When trigonal magnesium mercury zinc sulfide MgHg2Zn3S6 (P3m1, #156) is calculated with evGW0@r2SCAN, the calculated minimum direct band gap is 1.939 eV. In the lab, unstrained MgO (Fm-3m) shows a band gap of 7.83 eV. We ran r²SCAN on MgO (Fm-3m) (+0.75% uniaxial strain along [111]) and found that its calculated minimum direct band gap is 5.651 eV. When zinc-blende BeS ((111) in-plane biaxial strain of +2%, no out-of-plane cell relaxation) is calculated with WC, the calculated minimum direct band gap is 5.183 eV. We ran HSE on rhombohedral calcium gold nitride Ca2AuN (R3m, #160) and found that its calculated minimum direct band gap is 1.215 eV. We ran HSE on K4SiGeP4 (I222) (-2% uniaxial strain along [001]) and found that its calculated minimum direct band gap is 2.311 eV. We ran SOGGA11 on tetragonal SiS2 (I-42d, #122) (biaxially strained by +0.8% in the (110) plane) and found that its calculated minimum direct band gap is 3.523 eV. When tetragonal lead tin sulfide Pb7SnS8 (P4/mmm, #123) is calculated with HSE, the calculated minimum direct band gap is 0.391 eV. When monoclinic Ca6Se3S2 (C2/m, #12) is calculated with GGA-PBEsol (remark: doubtful: the gap is so narrow that the bands may be crossed or inverted), the calculated minimum direct band gap is 0.178 eV.